First-principles data

the aqueous oxidation of the Ge-Si bond of GeH2(OH)-SiH3 (a cluster model of SiGe) by H2O2 with HF, 3 further explicit waters, etchant at 1 mol/L, its parts already together, multistep oxidation by PBE0-D3(BJ)/SMD//B3LYP-D4 (remark: this method missed its lab check) => Gibbs energy change ΔG for forming the prereaction complex from the separated reactants at 25 °C 11.6 kJ mol⁻¹, ΔG(INT) vs. separated reactants (bond intact, 25 °C) 26.2 kJ mol⁻¹, Gibbs energy of the second transition state relative to the separated reactants (Ge-O forms, Si-O forms, Ge-Si breaks, O-O breaks and 2 H transfers, 25 °C) 79.7 kJ/mol, G_rel of the product complex (25 °C, reference: infinitely separated reactants) -423.6 kJ mol⁻¹
aqueous Si(OH)F₂-OSiH₃ + F⁻ reaction (Si–O cleavage, SiO₂ cluster model), 4 extra explicit H2O, [etchant] = 1 M, associative pathway by ωB97M-V/C-PCM//B3LYP-D4 (remark: this method missed its lab check) => Gibbs energy change ΔG for forming the prereaction complex from the separated reactants at 25 °C 7.1 kJ mol⁻¹, ΔG of the first intermediate (adduct) vs. separated reactants at 25 °C -21.3 kJ mol⁻¹, relative free energy of TS2 at 25 °C (Si-O bond formation, separated reactants taken as zero) 5.3 kJ mol⁻¹, ΔG(separated reactants → adduct Int2) at 25 °C 3.8 kJ mol⁻¹, Gibbs free energy of TS3 (2 H transfers) relative to the separated reactants at 25 °C 41.6 kJ mol⁻¹, Gibbs free energy of the third intermediate (adduct) relative to the separated reactants at 25 °C 42.1 kJ mol⁻¹
H₃PO₄-assisted hydrolysis of the Si–Ge bond in the SiGe cluster model SiH(GeH₃)(OH)-GeH₃ in aqueous solution, 1 M etchant, +3 explicit H2O, direct reaction, no adduct formed by PBE0-D3(BJ)/SMD//B3LYP-D4 (remark: this method missed its lab check) => Gibbs energy change ΔG for forming the prereaction complex from the separated reactants at 25 °C 9.9 kJ mol⁻¹, ΔG_TS1 vs. isolated reactants (Si-O forms, Si-Ge breaks, H transfer, 25 °C) 92.5 kJ mol⁻¹, ΔG(INT) relative to isolated reactants (bond cleaved, new group on central atom, T = 25 °C) 78.2 kJ mol⁻¹, Gibbs free energy of TS2 (2 H transfers) relative to the separated reactants at 25 °C 73.5 kJ mol⁻¹, G_rel of the product complex (25 °C, reference: infinitely separated reactants) -44.1 kJ mol⁻¹
aqueous acid attack by H₃O⁺ on cluster-modeled InP (In(OH)₂(H₂O)-PH₂) with hydrolytic In-P bond rupture, 4 extra explicit H2O, [etchant] = 1 M, hydrolysis pathway by LC-ωPBE-D3(BJ)/SMD//B3LYP-D4 (remark: this method missed its lab check; includes the metal's uptake of water; the metal may hold too few waters) => Gibbs energy change ΔG for forming the prereaction complex from the separated reactants at 25 °C -42.2 kJ mol⁻¹, Gibbs energy at 25 °C of the hydrogen-transfer transition state TS1 with respect to the infinitely separated reactants 35.6 kJ mol⁻¹, G_rel of the intermediate (bond retained, no new ligand but H₂O on the metal, T = 25 °C, isolated reactants as zero) -27.0 kJ mol⁻¹, Gibbs free energy of TS2 (In–P bond cleavage) relative to the separated reactants at 25 °C -9.2 kJ mol⁻¹, G_rel of the product complex (25 °C, reference: infinitely separated reactants) -24.1 kJ mol⁻¹
aqueous Sn(OH)-OSnOH + F⁻ reaction (Sn–O cleavage, SnO cluster model), 3 additional explicit waters, etchant concentration 1 mol/L, via initial coordination of the entering group to the metal by ωB97M-V/C-PCM//B3LYP-D4 (remark: this method missed its lab check; includes the metal's uptake of water; the metal may hold too few waters; forms with a further bridge, which can be much lower, were left out) => Gibbs energy change ΔG for forming the prereaction complex from the separated reactants at 25 °C -76.4 kJ mol⁻¹, activation free energy from the separated reactants to the first transition state (Sn–F bond formation) at 25 °C -58.8 kJ mol⁻¹, ΔG(separated reactants → intermediate) at 25 °C, with the bond still intact and a new ligand other than water on the metal -102.7 kJ mol⁻¹, Gibbs free energy of TS2 (Sn–O bond cleavage) relative to the separated reactants at 25 °C -81.2 kJ mol⁻¹, G_rel of the product complex (25 °C, reference: infinitely separated reactants) -80.9 kJ mol⁻¹
aqueous acid attack by H₃O⁺ on cluster-modeled ZrO₂ (Zr(OH)₃-OZr(OH)₃) with hydrolytic Zr-O bond rupture, 4 extra explicit H2O, [etchant] = 1 M, hydrolysis pathway by ωB97M-V/C-PCM//B3LYP-D4 (remark: this method missed its lab check; includes the metal's uptake of water; the metal may hold too few waters; forms with a further bridge, which can be much lower, were left out) => Gibbs energy change ΔG for forming the prereaction complex from the separated reactants at 25 °C -171.7 kJ mol⁻¹, ΔGTS relative to the free reactants for Zr–O bond scission at 25 °C -106.9 kJ mol⁻¹, G_rel of the product complex (25 °C, reference: infinitely separated reactants) -156.7 kJ mol⁻¹
aqueous acid attack by H₃O⁺ on cluster-modeled SiGe (Si(GeH₃)₃-GeH₃) with hydrolytic Si-Ge bond rupture, 1 M etchant, +3 explicit H2O, direct reaction, no adduct formed by ωB97M-V/SMD//B3LYP-D4 (remark: this method missed its lab check; probably too high, as the hydronium must stay beside the bond) => Gibbs energy change ΔG for forming the prereaction complex from the separated reactants at 25 °C 30.8 kJ mol⁻¹, ΔG‡ relative to separated reactants (Si–O forming, Si–Ge breaking, 2 H transfers, 25 °C) 189.0 kJ mol⁻¹, G_rel of the product complex (25 °C, reference: infinitely separated reactants) 7.5 kJ mol⁻¹
cleavage by F⁻ with NH₄⁺ of the Si–N bond of Si(OSiH₃)(NH₂)₂–NHSiH₃, a silicon oxynitride cluster, in aqueous medium, 3 additional explicit water molecules, 1 M preassociated etchant, associative pathway by ωB97M-V/C-PCM//B3LYP-D4 (remark: this method missed its lab check) => Gibbs energy change ΔG for forming the prereaction complex from the separated reactants at 25 °C 26.5 kJ mol⁻¹, activation free energy from the separated reactants to the first transition state (Si–F bond formation) at 25 °C 54.0 kJ mol⁻¹, ΔG of the first intermediate (adduct) vs. separated reactants at 25 °C 27.8 kJ mol⁻¹, ΔG‡(TS2, H transfer) measured from the separated reactants at 25 °C 51.7 kJ mol⁻¹, ΔG(separated reactants → adduct Int2) at 25 °C 29.2 kJ mol⁻¹, ΔG(separated reactants → Si-N cleavage TS3) at 25 °C 37.1 kJ mol⁻¹